DFT results

[r²SCAN] asymmetric 27.8° grain boundary (2 -8 7)/(-10 4 1) (Σ13) in fcc Al: excess volume per area = 0.32 Å